Simulation summary

r2SCAN run on interstitial hydrogen in a monoclinic HfO2(010) stack between TiN(001) electrodes, host: monoclinic HfO2, distance from electrode surface plane: 10.4 Å at interface 2, defects per unit area: 9.4×10¹³ cm⁻² (remark: one site in one model) finished: charge state at the electrode's Fermi level = -1 e, number of Bader electrons that the electrode gains from the defect = -0.44, Bader charge of the H atom = -0.53 e, length of the H atom's shortest bond, to Hf = 1.98 Å
HSE06 run on Al-for-Zr substitution in a monoclinic ZrO2(010) stack with TiN(001) electrodes on both sides, N = 9.2×10¹³ cm⁻², m-ZrO2 site coordinated to 7 O, 10.7 Å from the electrode's outermost plane at interface 2 (remark: one site in one model) finished: charge state at the electrode's Fermi level = -1 e, number of Bader electrons that the electrode gains from the defect = -0.38, length of the Al atom's shortest bond, to O = 1.9 Å, Bader charge of the Al atom = 2.59 e